{"compound": "reaction Ti(CH3CH(CH3)O)(NH3)* → Ti(CH3CH(CH3)O)* + NH3* on N/Ti-terminated TiN(100)", "method": "rev-vdW-DF2", "TS Ti···N distance (bond cleavage) [angstrom]": 2.71, "magnitude of the TS imaginary frequency with the slab atoms held fixed [cm⁻¹]": 143, "net charge on the adsorbate at the saddle point (Bader partitioning) [e]": 0.23, "E_ZPE(TS) − E_ZPE(IS) [eV]": -0.01}